{"formula": "B33 ZrNi", "sg": "Cmcm", "case": "(001) surface, 8.1 Å film", "xc": "PBE", "E_vac − EF [eV]": 3.89}
{"formula": "CrNaSe2", "sg": "R-3m", "case": "neutral Na monovacancy, 28-atom supercell, referenced to the pure elements", "xc": "PET-OMat-S (machine-learned potential)", "E_form [eV]": 1.70}
{"formula": "HfSnO3", "sg": "R-3", "case": "nanosheet, 2 monolayers", "xc": "r2SCAN+rVV10", "calculated band gap [eV]": 2.72}
{"formula": "Ni3Sn", "sg": "P63/mmc", "case": "neutral Ni-on-Sn antisite, 24-atom cell, Ni-rich", "xc": "PBE", "E_form [eV]": 0.68}